First-principles data

With r2SCAN, we obtain for Sc₅Sb₄S (space group I4/mmm, no. 139) a lattice constant a of 4.087 Å, a lattice constant c of 28.70 Å, a density of 5.153 g/cm³ and a mean distance to the nearest neighbour of 2.791 Å.
Calculations on CsGeO₆Cl (space group P312, no. 149) (under uniaxial strain of +0.8% in the [112̄0] direction) with r2SCAN yield a volume of 14.8 Å³/atom.